[r²SCAN+rVV10] (110)-oriented Hf2ZrCoCu2Al3 surface [Amm2], 7.5 Å film: density of states within about 0.2 eV of the Fermi level = 0.833 states/eV per atom
[PET-OMat-S (machine-learned potential)] Sr2TiNbB8 [Immm]: volume = 11 Å³ per atom
[r²SCAN+SOC] TaNb4VC3 [P3m1], Ta_i^×, 36-atom cell, from the pure elements (remark: doubtful: it includes the strain energy of another functional's geometry): defect formation energy = 7.6 eV
[r2SCAN] Ba2MgAu4Zn3 [P-4m2], V_Au^× (site 3 of 3), 30-atom cell: mean outward shift of the defect site's first shell of neighbours = 0.060 Å, largest shift of a host atom = 0.234 Å